Calculated properties

With CHGNet 0.3.0 (machine-learned potential), we obtain for B2 CoAl (-0.5% (001) biaxial strain) (remark: without LO-TO splitting) an ω_max(Γ) of 224 cm⁻¹.

With MACE-MPA-0 (machine-learned potential), we obtain for Ag2Pd7Sn3 [P3m1] (remark: without LO-TO splitting) an ω_max(Γ) of 161 cm⁻¹.